DFT results

Q: What does GGA-PBE give for RuRhAl2 (P2/m) (P2/m order)?
A: The density of states within about 0.4 eV of the Fermi level is 0.379 states/eV per atom and the energy relative to the Pm order is 2.768 meV/atom.

Q: What does GFN1-xTB (tight binding) give for Si3CGe2 (Cm) (+2% biaxial strain in the (010) plane)?
A: The density of states within about 0.4 eV of the Fermi level is 0.143 states/eV per atom, the energy relative to the unstrained cell is 9.113 meV/atom and the mean in-plane stress, positive in tension is 3.832 GPa.

Task: estimate the r2SCAN+rVV10 result for NbPt<sub>3</sub>Se<sub>8</sub> (P2/m).
Answer: density of states within about 0.4 eV of the Fermi level 0.361 states/eV per atom

Q: What does GGA-PBE give for Pd<sub>2</sub>NiB<sub>3</sub> (Cmcm)?
A: The density of states within about 0.4 eV of the Fermi level is 0.323 states/eV per atom.

Task: estimate the WC result for Co<sub>2</sub>Al<sub>5</sub> (P6<sub>3</sub>/mmc) ((0001) in-plane biaxial strain of +1.6%).
Answer: density of states within about 0.4 eV of the Fermi level 0.288 states/eV per atom

Q: What does GGA-PBEsol give for Ru<sub>2</sub>CoNiSi<sub>8</sub> (Cm) (-2% uniaxial deformation along [001])?
A: The density of states within about 0.4 eV of the Fermi level is 0.301 states/eV per atom, the energy relative to the unstrained cell is 3.185 meV/atom and the uniaxial stress, positive in tension is -3.742 GPa.

Task: estimate the PW91 result for Mo2ReS8W (P-6m2) (uniaxial strain ε = +1% along [11-20]).
Answer: density of states within about 0.4 eV of the Fermi level 0.257 states/eV per atom

Task: estimate the GGA-PBE result for TiNb<sub>5</sub>C<sub>3</sub>N<sub>3</sub> (Cm) ((010) in-plane biaxial strain of -1.6%).
Answer: density of states within about 0.4 eV of the Fermi level 0.386 states/eV per atom, energy relative to the unstrained cell 10.55 meV/atom and mean in-plane stress, positive in tension -9.795 GPa